{"compound": "WO₃ in the amorphous state", "system": "reaction W-O + HCl → W-Cl + H-O of one molecule with one W-O bond, at one 1.7 Å bond picked for a low transition state, with the attacked W bonded to 4 O, and the leaving O to 1 W, before the molecule comes", "method": "r2SCAN+rVV10", "remark": "a learned potential made the glass; its cells are open ones, with large voids", "Bader atomic charge Q of the attacked tungsten centre [e]": 2.91, "Bader charge on the leaving O atom [e]": -0.82}